First-principles data

α-cristobalite SiO2(101) with a single-silanol density of 4.9 nm⁻², band of the Si-O stretch of O bonded to Ir and Si (one mode per cell) at the reacting site after the step O-H* + Ir(MeCp)(chd) → O-Ir(chd)* + MeCpH (chd = 1,3-cyclohexadiene), 1.6 nm² cell
functional: DFT (PBEsol)
remark: not checked against measurements; the product may have lower forms; rough, from few k-points
infrared intensity per cell, sum of the two in-plane polarizations: 24 km/mol